First-principles data

We ran PET-OMat-S (machine-learned potential) on the (010) MnFeP2 surface (No. 31) (t_film = 5.2 Å) and found that its surface energy is 2.26 J/m². When Nb3Pb (Pm-3n) is measured, a = 5.27 Å (Cr3Si type). We ran DFT-PBE on A15 Nb3Pb (Pm-3n) and found that its a is 5.367 angstrom. When a (11-20)-oriented slab of TaN (~7 Å thick, outermost Ta replaced by Nb) is calculated with DFT (LDA), the work function Φ is 4.28 eV. When a neutral Ca-on-La antisite (CaLa) in CaLaCd2 (No. 225) (simulation box of 32 atoms) is calculated with WC, the density of states N(E) averaged over approximately EF ± 0.4 eV is 0.711 states/eV per atom. When the (100) ordered Mg0.8Cd0.2S surface (No. 119) (t_film = 8.1 Å) is calculated with DFT-HSE06, the ionization potential is 6.82 eV. When Ni4AgCuSnSb (No. 119) is calculated with BLYP (remark: doubtful: it includes the strain energy of another functional's geometry), the heat of formation is 0.16 eV per atom. We ran HSE06@PBE on a (11-20)-oriented slab of CaPbTe2 (approx. thickness: 9 Å, orientation: {110} (parent cubic basis)) and found that its calculated Eg^dir is 2.227 eV. Experimentally, MgO (Fm-3m) has an electron affinity of 1 eV. When the (001) MgO surface (No. 225) (t_film = 12.6 Å) is calculated with PBE0@PBE, the CBM depth below vacuum is 0.96 eV.